First-principles data

| Formula | Space group | System | Method | Remark | Result |
|---|---|---|---|---|---|
| pristine GaN(10-10) | - | O atom (bonded to C, and to Ga of the surface) of intact adsorbed acetic acid, coverage 1.01 per nm² | r²SCAN on r²SCAN+rVV10 geometries | at best metastable, as a reacted form is lower | Bader charge of O (ground state) -1.18 e; Bader charge of O (with the core hole, counting its charge) -0.69 e; adsorbate's gain of Bader electrons with the core hole (which overstates the charge transfer) 0.38 |
| α-Al2O3 | - | point defect Y_{Al}, charge 0, atom: O with 4 Al at 1.87 to 2.05 Å, 3.1 Å from the defect | r2SCAN | - | Bader charge of O (ground state) -1.68 e; change in the Bader charge of O (from the perfect crystal) -0.01 e |
| (101)-oriented α-cristobalite SiO2 with a single-silanol surface concentration of 4.9 × 10¹⁴ cm⁻² | - | surface O atom (bonded to H and Si, and to Mg of the adsorbate; 0.1 Å below the adsorbate-free surface's top heavy atom) beside the adsorbed product of the step Mg-O-H* + Hf(NMe2)4 → Mg-O-Hf(NMe2)3* + HNMe2 (earlier: MgCp2 binds at O-H and loses Cp as CpH, then H2O replaces the grafted group's Cp with OH, releasing CpH), coverage 0.61 per nm² | r²SCAN on r²SCAN+rVV10 geometries | the product may have lower forms | Bader charge of O (ground state) -1.51 e; Bader charge of O (with the core hole, counting its charge) -1.03 e |
| hafnon (HfSiO4) | - | point defect V_{Si}, charge -4 | r2SCAN | - | Bader charge of O (one atom 4.3 Å from the defect's centre) -1.49 e |
| amorphous HfO2 with a surface OH density of 6.7 nm⁻² | - | surface O atom (bonded to H and Hf, and to Al of the adsorbate; donating an H bond to O; 1.1 Å below the adsorbate-free surface's top heavy atom) beside intact adsorbed AlMe2Cl, coverage 0.84 per nm² | r²SCAN on r²SCAN+rVV10 geometries | one small patch, and a learned potential made the glass | Bader charge of O (ground state) -1.56 e; Bader charge of O (with the core hole, counting its charge) -0.95 e |
| ordered Hf0.5Zr0.5O2 | Pc | Mg_{Hf}–C_{O} center, polar orthorhombic phase, Hf and Zr in alternate (001) planes, charge +2, on the O site with 2 Hf at 2.04 to 2.13 Å and 1 Zr at 2.17 Å | r2SCAN | - | Bader charge of O (one atom 1.4 Å from the defect's centre) -1.31 e; Bader charge of O (one atom 1.6 Å from the defect's centre) -1.32 e; Bader charge of O (one atom 2.3 Å from the defect's centre) -1.41 e; Bader charge of O (one atom 2.6 Å from the defect's centre) -1.37 e; Bader charge of Hf (one atom 2.9 Å from the defect's centre) 2.58 e; Bader charge of Zr (one atom 3.1 Å from the defect's centre) 2.64 e |
| bare Ge(100), with buckled dimers (p(2×2)) | - | O atom (bonded to C, and to Ge of the surface) of intact adsorbed HCOOH, coverage 0.78 per nm² | r²SCAN on r²SCAN+rVV10 geometries | less sure, as electrons probably drifted into a level that the hole pulls down | Bader charge of O (with the core hole, counting its charge) -0.71 e; adsorbate's gain of Bader electrons with the core hole (which overstates the charge transfer) 0.30 |
| hydroxylated monoclinic ZrO2(-111), with 4.5 bridging OH per nm² | - | surface O atom (bonded to 2 Zr, and to Si of the adsorbate; 0.3 Å below the adsorbate-free surface's top heavy atom) beside the adsorbed product of the step O-H* + SiH2(NEt2)2 → O-SiH2(NEt2)* + HNEt2, coverage 0.75 per nm² | r²SCAN on r²SCAN+rVV10 geometries | the product may have lower forms | Bader charge of O (ground state) -1.52 e; Bader charge of O (with the core hole, counting its charge) -0.89 e |
| Si(100)-(2×1), with one OH and one H on each dimer, and every OH on the same side of the row | - | O atom (in MoO2; bonded to Mo; one of 2 alike) of the adsorbed product of the step O-H* + O-MoO2Cl* → (O)2MoO2* + HCl (earlier: MoO2Cl2 binds at O-H and loses Cl as HCl), coverage 0.85 per nm² | r²SCAN on r²SCAN+rVV10 geometries | the product may have lower forms; less sure, as electrons probably drifted into a level that the hole pulls down | Bader charge of O (with the core hole, counting its charge) -0.51 e; adsorbate's gain of Bader electrons with the core hole (which overstates the charge transfer) 0.53 |
| bixbyite In2O3 | Ia-3 | point defect Br_{O}, charge +3 | r2SCAN | - | Bader charge of O (one atom 3.2 Å from the defect's centre) -1.26 e; Bader charge of O (mean over 3 atoms 3.3 Å from the defect's centre) -1.26 e; Bader charge of In (one atom 3.3 Å from the defect's centre, the lower in value of 2 sorts there) 1.87 e; Bader charge of In (one atom 3.3 Å from the defect's centre, the higher in value of 2 sorts there) 1.94 e; Bader charge of In (one atom 3.4 Å from the defect's centre) 1.93 e; Bader charge of In (one atom 3.6 Å from the defect's centre) 1.93 e |
| rutile TiO2 | P4_2/mnm | V_{Ti}–V_{O} center, charge -2 | r2SCAN | - | Bader charge of O (one atom 4.2 Å from the defect's centre) -1.14 e; Bader charge of Ti (one atom 4.4 Å from the defect's centre) 2.31 e; Bader charge of O (one atom 4.7 Å from the defect's centre) -1.15 e |
| pristine TiN(100) | - | O atom (in O3Ru; bonded to Ru, and to Ti of the surface; one of 3 alike) of the adsorbed product of the step RuO4 → RuO3* + O*, coverage 0.86 per nm² | r²SCAN on r²SCAN+rVV10 geometries | may be in another magnetic state; the product may have lower forms | Bader charge of O (ground state) -0.97 e; Bader charge of O (with the core hole, counting its charge) -0.68 e; adsorbate's gain of Bader electrons with the core hole (which overstates the charge transfer) 0.83; range of the initial-state O 1s shifts over the like atoms (highest less lowest) 0.10 eV |
| amorphous InGaZnO4 with a surface OH density of 6.9 nm⁻² | - | surface O atom (bonded to Ga and In, and to Ti of the adsorbate; 0.4 Å below the adsorbate-free surface's top heavy atom) beside the adsorbed product of the step O-H* + Ti(NMe2)4 → O-Ti(NMe2)3* + HNMe2, coverage 0.86 per nm² | r²SCAN on r²SCAN+rVV10 geometries | one small patch, and a learned potential made the glass; the surface is metastable, as it has a lower form; the product may have lower forms | Bader charge of O (ground state) -1.24 e; Bader charge of O (with the core hole, counting its charge) -0.78 e |
| Al1 N1 | P6_3mc | O solute atom at an N lattice site near the I1 SF on (0001), charge +1 | r2SCAN | - | Bader charge of O (on the site nearest the fault plane) -1.79 e; distance from O to its nearest atom (on the site nearest the fault plane) 1.955 Å; Bader charge of O (far from the fault) -1.80 e; distance from O to its nearest atom (far from the fault) 1.955 Å |
| Ru(0001) surface with a 1/4 ML p(2×2) oxygen adlayer in hcp hollow sites | - | O atom (bonded to N) of intact adsorbed NO, coverage 0.99 per nm² | r²SCAN on r²SCAN+rVV10 geometries | - | Bader charge of O (ground state) -0.45 e; Bader charge of O (with the core hole, counting its charge) -0.43 e; adsorbate's gain of Bader electrons with the core hole (which overstates the charge transfer) 1.01 |
| Ir(111), with a quarter layer of O in fcc hollows (2×2) | - | O atom (bonded to O, and to 2 Ir of the surface) of intact adsorbed O2, coverage 0.98 per nm² | r²SCAN on r²SCAN+rVV10 geometries | - | Bader charge of O (ground state) -0.38 e; Bader charge of O (with the core hole, counting its charge) -0.33 e; adsorbate's gain of Bader electrons with the core hole (which overstates the charge transfer) 0.86 |